formula & system & theory & remark & result \\
\hline
the aqueous cleavage of the Ge-H bond of Ge(SiH3)3-H (a cluster model of SiGe) by HF2⁻ with NH4⁺ & 3 further explicit waters, etchant at 1 mol/L, its parts already together, direct path with no adduct & ωB97M-V/SMD//B3LYP-D4 & this method missed its lab check & Gibbs energy change ΔG for forming the prereaction complex from the separated reactants at 25 °C 25.1 kJ/mol; Gibbs energy of the transition state relative to the separated reactants (2 Ge-F bonds form, Ge-H breaks and H transfer, 25 °C) 135.4 kJ/mol; free energy of the product complex with respect to the isolated reactants at 25 °C 19.3 kJ/mol \\
SiHCl3(ads) on (Ni,Si)-terminated NiSi(111) with CH2CHCH2(ads) already present at 1.7 nm⁻² & 1.16 nm² surface supercell & r²SCAN+rVV10//rev-vdW-DF2 & the same calculation in rev-vdW-DF2 missed its lab check on clean surfaces & Ead (negative = bound) -0.46 eV; change in adsorbate binding energy from the clean surface (positive = weakened, negative = strengthened) -0.04 eV \\
sinoite (disilicon dinitride oxide) & phosphorus atom occupying a silicon lattice site adjacent to a phosphorus atom occupying a silicon lattice site, charge -2, C1 symmetry, local vibrational mode: the highest of 2, mainly a stretch of N-P & r²SCAN & its lab check passed, but had no case like this & ν_harm 1329 1/cm; harmonic vibrational frequency with one ¹⁴N atom 1.53 Å from the defect's P replaced by ¹⁵N 1297 1/cm \\
AlN (aluminum nitride) & sulfur atom occupying a nitrogen lattice site adjacent to a zinc atom occupying an aluminum lattice site, charge +1, spin 1/2, about Cs symmetry, nucleus: Al with 4 N at 1.89 Å, 2.87 Å from the atom with the most spin & PBEsol on HSE06 geometries & the isotropic part lacks core polarization & isotropic ²⁷Al HFCC 3.45 MHz; ²⁷Al dipolar hyperfine coupling b (A∥ = a_iso + 2b) 0.32 MHz \\
hydroxylated m-ZrO2(-111) slab with 4.5 bridge-bonded OH per nm² of surface & surface O atom (bonded to 2 Zr, and to Hf of the adsorbate; 0.4 Å below the adsorbate-free surface's top heavy atom) beside the adsorbed product of the step O-H* + O-Hf(NEtMe)3* → (O)2Hf(NEtMe)2* + HNEtMe (earlier: Hf(NEtMe)4 binds at O-H and loses NEtMe as HNEtMe), 0.75 nm⁻² coverage & HSE06 ΔSCF on r²SCAN+rVV10 geometries & its lab check passed, but had no case like this; the product may have lower forms & O 1s BE (vs. E_vac of the adsorbate-free surface, one-point calibration to experiment) 534.21 eV; O 1s binding energy shift relative to the substrate peak -0.42 eV \\
3C-silicon carbide & silver atom occupying a silicon lattice site, 3C polytype, charge -1, spin 1, about C3v symmetry, nucleus: C with 3 Si at 1.82 to 1.84 Å and 1 Ag at 2.15 Å, with the most spin, mean of 3 alike & DD-PBE0 on HSE06 geometries & - & carbon-13 contact hyperfine coupling 19.3 MHz; ¹³C anisotropic hyperfine parameter b (A∥ = a + 2b) 16.5 MHz; integrated spin magnetization in the atom's Voronoi volume 0.361 electrons \\
Mn_4/(2×2)-O/Ru(0001) (θ_O = 0.25 ML, O at hcp sites) & best structure from the search, no reaction with the substrate & RPBE & the same calculation in r2SCAN+rVV10 missed its lab check; a larger cell may hold a lower, longer shape; rests on an intact structure that is metastable against reacting with the surface & average adatom–adatom binding energy per atom of the cluster, isolated-adatom reference (positive = attractive) 0.31 eV; E_detach (one atom to an isolated adatom) 0.42 eV; average binding energy per atom of the supported cluster, free-atom reference (positive = bound) 2.84 eV; E_frag (2 + 2 atoms, fragments adsorbed) 0.47 eV \\
gaseous WCl5(OMe2) & name: pentachloro(dimethyl ether)tungsten & binary-encounter-Bethe (BEB) theory on G0W0 levels//ωB97X-D3(BJ) & not checked against measurements & total electron-impact ionization cross section at the peak 30.6 Å²; incident electron energy at maximum ionization cross section 70 eV \\
a-InGaO (In:Ga = 1:5) & O atom (bonded to 1 In and 2 Ga; 3.55 Å from the defect) at an O vacancy (charge 0; the missing O was bonded to 1 In and 2 Ga; nearest metals Ga at 1.3 Å, Ga at 1.4 Å, In at 2.6 Å, Ga at 3.3 Å and In at 3.7 Å) & r²SCAN & such values missed their lab check; a learned potential made the glass & ¹⁷O quadrupolar coupling constant C_Q 4.07 MHz; EFG asymmetry parameter η 0.73 \\
zinc blende Al0.67Sc0.33N with P on 4.17% of the anion sites & stress-free, one quasi-random Al32Sc16P2N46 cell & r²SCAN+rVV10 & - & ECN(Al) 3.8; mean bond length at Al sites 1.915 Å; ECN(Sc) 4.0; mean bond length at Sc sites 2.085 Å; ECN(N) 3.8; mean bond length at N sites 1.953 Å \\
O vacancy with 2 N in place of 2 O beside it near the interface of orthorhombic Hf0.5Zr0.5O2(100) on amorphous SiO2 & within orthorhombic-phase Hf0.5Zr0.5O2 at a distance of 0.3 Å from interface 1 & HSE & one site in one model & total spin magnetisation in charge state +3 1 μB; peak single-atom spin from Hirshfeld population analysis, on N, in the +3 charge state 0.56 μB \\
otherwise clean InAs(110) & reaction Al(CH3)2* → AlCH3* + CH3* (decomposition of an adsorbed fragment; the group's CH3 moves to a surface In atom that is bonded to its site, and its Al atom bonds to a surface As atom that is two bonds from its site) at two bonded surface atoms (In-CH3 and As-Al(CH3)2), 1.57 nm² cell & r²SCAN+rVV10 & the surface rearranged as it relaxed & ΔZPE of the activation barrier, relative to the path's initial state -0.01 eV; ΔZPE of reaction 0.00 eV \\
Mn diffusion along the coincidence interface of Cu(111) with two sheets of 2H-MoS2 & 19:12 coincidence cell, rotation angle 6.6°, MoS2 strained by -0.2% and -0.2% & RPBE+D4 & the same calculation in r2SCAN missed its lab check; an idealized interface & energy of the segregated solute minus that at its most stable site in bulk Cu -0.08 eV \\
a-InZnO (In:Zn = 1:1) & O atom (neighbours Zn at 2.02 Å (which has 4 O), In at 2.12 Å (5 O), In at 2.16 Å (5 O), Zn at 2.26 Å (4 O); 1.61 Å from the defect) at an O vacancy (charge +2; the missing O was bonded to 2 In and 2 Zn; nearest metals Zn at 2.1 Å, Zn at 2.2 Å, In at 2.3 Å, In at 2.8 Å and In at 3.3 Å), 1 eV broadening applied, energy calibrant: measured ZnO peak & r²SCAN with half a core hole & not checked against measurements; a learned potential made the glass & height of the only peak in the O K-edge absorption cross-section 1.26 Mb \\
amorphous In-Ga-Zn-O (In:Ga:Zn = 3:1:2) & O atom (bonded to 1 In, 2 Ga and 1 Zn; 2.83 Å from the defect) at interstitial H (charge +1; as a hydroxyl; nearest metals Zn at 2.5 Å, In at 2.5 Å, In at 2.8 Å, In at 2.9 Å and Ga at 2.9 Å) & r²SCAN & not checked against measurements; a learned potential made the glass; without the cell's charged background, about 0.2 eV higher per unit of positive charge; with the core hole its sign may differ & O 1s binding energy shift without final-state effects, relative to the O average in the defect-free film -0.03 eV; initial-state O 1s core-level binding energy shift relative to the same atom in the defect-free structure 0.09 eV \\
a-TiSi2O6 & one Cl2 molecule & transition-state theory on r²SCAN on r²SCAN+rVV10 geometries & not checked against measurements; a learned potential made the glass; may hold only below about 10^3 Pa; for the intact gas, which may also react with the glass; uncertain by an order of magnitude or more; a real film may be far more permeable; in some cells counted from a lower form of the glass, or a lower path may be missing & log10 of the permeation coefficient in mol/(m·s·Pa) (low-pressure limit, 25 °C, median of 5 cells) -55.8 \\
the product complex of the gas-phase ligand exchange MoO2I2 + Al(C2H5)3 → MoO2(C2H5)I + Al(C2H5)2I & singlet & ωB97X-D3(BJ) & - & r_Al–I (bond formed during the reaction) 2.65 Å; aluminum-iodine bond order from Mayer analysis for the bond that the reaction forms 0.54 \\
reconstructed bare monoclinic HfO2(001) with O then replaced by S at 11.4 per nm² & recoil ejection of Hf from the surface, outward kick perpendicular to the surface on the Hf atom (2 Hf-O plus 5 Hf-S surface bonds, 1.36 Å below the top atom), 1.06 nm² supercell at 0 K & RPBE on r²SCAN geometries & not checked against measurements & unrelaxed removal energy of neutral Hf (all atoms fixed) 15.88 eV \\
clean (2 × 1) Ge(001) surface & band of the Ge-B stretch of BH2 bonded to two Ge (mixed with the skeletal bend at GeH bonded to B and two Ge; the higher in wavenumber of 2 such; one mode per cell) at the reacting site after the step BH3(g) → BH2* + H* (at the two atoms of one dimer (bare Ge and bare Ge)), 2.6 nm² supercell & GGA-PBEsol & other bonds also changed, which the equation doesn't show; the product may have lower forms & ν̃_harm 571 1/cm \\
displacement of one H2O from [Cr(CH3N5)(OH)(H2O)4]²⁺(aq) by CH2N5⁻(aq) to form [Cr(CH3N5)2(OH)2(H2O)2]⁺(aq) & ligand, in any protonation state: 5-aminotetrazolate & ωB97M-V/SMD//B3LYP-D4 with no outer waters & this method missed its lab check; the method's mean absolute error on like measurements is 9.3 log units & log10 K_assoc at T = 25 °C 9.0; ΔrG⦵(25 °C) -51.2 kJ/mol \\
A-type lanthanum oxide & yttrium atom occupying a lanthanum lattice site adjacent to an oxygen-site vacancy, charge +1, spin 1/2, on the O site with 6 La at a mean 2.73 Å, about Cs symmetry, nucleus: La with 7 O at 2.35 to 2.74 Å, 7.33 Å from the atom with the most spin & HSE & - & integrated spin magnetization in the atom's Voronoi volume 0.001 electrons \\
clean (110) face of GaAs & reaction CBr4(g) → CBr3* + Br* (dissociative adsorption; CBr3 goes to the As atom and Br to the Ga atom) at two top atoms that face each other across a trough (bare Ga and bare As), surface cell area 1.35 nm² & transition-state theory on HSE06-D3(BJ)//r²SCAN+rVV10 & r2SCAN+rVV10 missed its lab check on barriers; a spin crossing wasn't calculated; its electronic state is in doubt & common logarithm of the barrier-crossing frequency per free site, in s⁻¹, from the gas at 1 Torr and 400 °C 3.2; common logarithm of the barrier-crossing frequency per free site, in s⁻¹, from the gas at 1 Torr and 550 °C 3.0; common logarithm of the barrier-crossing frequency per free site, in s⁻¹, from the gas at 1 Torr and 700 °C 2.9; log10 k (s⁻¹) for barrier crossing from the adsorbed state, 400 °C 8.8; log10 k (s⁻¹) for barrier crossing from the adsorbed state, 550 °C 9.6; log10 k (s⁻¹) for barrier crossing from the adsorbed state, 700 °C 10.2 \\
decomposition of surface-bound CNC(CH3)NC to surface-bound CNC(CH2)NC and hydrogen adatom on Ni(111) & - & r²SCAN+rVV10//rev-vdW-DF2 & not checked against measurements & ΔEr (each adsorbed species calculated separately) 0.63 eV \\
gaseous GeF(NH2)2 & name: diamidofluorogermanium & binary-encounter-Bethe (BEB) theory on G0W0 levels//ωB97X-D3(BJ) & not checked against measurements & incident electron energy at maximum ionization cross section 80 eV \\
the reaction Sc(Me-amd)Cp2* → Sc(cyclo[CCHCHCHCH])(Me-amd)(Cp)* + H* on Al/Sc-terminated Al3Sc(111) precovered with 6.9 H per nm² & 2.03 nm² cell, Me-amd: N,N'-dimethylacetamidinate & rev-vdW-DF2 & the surface itself rearranges; the search may have missed a lower arrangement of the layer & breaking C-H bond distance at the TS 1.64 Å; magnitude of the TS imaginary frequency with the slab atoms held fixed 752 1/cm; net Bader charge of the adsorbate at the transition state -0.92 e; ZPE correction to the forward barrier -0.18 eV \\
amorphous In2O3 & H atom (neighbours In at 1.76 Å (which has 4 O); nearest O at 2.52 and 2.60 Å) at an O vacancy with one H 2.1 Å away (charge -1; as H on metal; the missing O was bonded to 3 In; the metals nearest to the vacant site are In at 1.6 Å, In at 1.8 Å, In at 2.1 Å, In at 3.6 Å and In at 3.8 Å) & HSE06 on r²SCAN geometries & such values missed their lab check, which had only other elements; a learned potential made the glass; it may ionize in a larger cell; metals trap two of the electrons, and in HSE06 such forms are almost never as stable as charge +1 & nuclear quadrupole coupling constant C_Q of ²H 0.050 MHz; EFG asymmetry parameter η 0.14 \\
reaction SiH3N(CH3)2* → SiH2N(CH3)2* + H* on Si-terminated C54-TiSi2(111) precovered with 3.9 (Cp) per nm² & 1.82 nm² surface supercell & harmonic transition-state theory on RPBE//rev-vdW-DF2 & it may split as it lands; the layer has a lower arrangement that the search missed; getting through the layer probably has a higher barrier; may be too fast, as any rise to the separated fragments isn't counted; the reactant is unbound in this method, so this means little & log10 of the forward rate coefficient in s⁻¹ at 200 °C -6.8; log10 of the forward rate coefficient in s⁻¹ at 300 °C -3.9; log10 of the forward rate coefficient in s⁻¹ at 400 °C -1.8 \\
a-InGaO (In:Ga = 2:1) & Ga atom (bonded to 5 O; 3.17 Å from the defect) at interstitial H (charge -1; as H on metal; nearest metals In at 2.0 Å, In at 2.0 Å, Ga at 3.0 Å, Ga at 3.2 Å and In at 3.5 Å) & r²SCAN & such values missed their lab check; a learned potential made the glass; usually not the lowest form at this charge; includes a lasting rearrangement of the glass; the sign means little, as η is near 1 & C_Q (e²qQ/h) of ⁷¹Ga -15.7 MHz; EFG asymmetry parameter η 0.97 \\
a-GaZnO (Ga:Zn = 2:1) & O atom (bonded to 2 Ga and 2 Zn at 1.83 to 2.25 Å), no defects, quench #7 & LAK on r²SCAN geometries & such values missed their lab check; a learned potential made the glass & ¹⁷O quadrupolar coupling constant C_Q 3.43 MHz \\
the gas-phase dissociative ionization e⁻ + MoCl5(hmds) → MoCl5⁺ + hmds + 2 e⁻ & hmds: bis(trimethylsilyl)amido & B2GP-PLYP-D3(BJ)//ωB97X-D3(BJ) & not checked against measurements & thermodynamic energy threshold E_thr at 0 K 11.04 eV \\
a-InZnO (In:Zn = 5:1) & In atom (bonded to 5 O; 3.52 Å from the defect) at an O vacancy (charge +2; the missing O was bonded to 3 In; nearest metals In at 2.3 Å, In at 2.4 Å, In at 2.4 Å, In at 3.2 Å and In at 3.5 Å) & r²SCAN & such values missed their lab check, which had only other elements; a learned potential made the glass; the sign means little, as η is near 1 & ¹¹⁵In NMR quadrupolar coupling parameter C_Q -284 MHz; EFG asymmetry parameter η 0.94 \\
α-cristobalite SiO2(101) with 4.9 single silanols per nm² & band of the O-H stretch of weakly hydrogen-bonded OH bonded to Si (the lower in wavenumber of 2 such; one mode per cell) at the reacting site before the step O-SiMe3* + ZrCl4 → O-ZrCl3* + SiMe3Cl (earlier: SiMe3(NMe2) binds at O-H and loses NMe2 as HNMe2), 1.6 nm² cell & GGA-PBEsol & such values missed their lab check in r2SCAN+rVV10 & ν̃_harm 3506 1/cm \\